DFT results

InNaO (P4/mmm), ε_biax = -0.5% in the (001) plane | PET-OMat-S (machine-learned potential) | V/N 17.2 Å³ per atom
Sr2NiCoO6 (P4/mmm), ε_biax = -3.6% in the (100) plane | GGA-PBEsol | V/N 10.4 Å³ per atom
Au3Cu3In2 (Amm2) | DFT-LDA | V/N 15.6 Å³ per atom
RePtS2Te2 (Imm2), ε_biax = -2% in the (100) plane | PET-OMat-S (machine-learned potential) | V/N 23.7 Å³ per atom
LiAgCl3 (R3c) | PBE+D4 | V/N 20.9 Å³ per atom
HfMoCN (P3m1), ε_biax = +1.5% in the (0001) plane | WC | V/N 11.1 Å³ per atom
HfSi5C6 (P3m1) | GGA-PBE | V/N 11.4 Å³ per atom
WMo3Se2Te6 (Pm), ε_biax = +1% in the (001) plane | rev-vdW-DF2 | V/N 24.6 Å³ per atom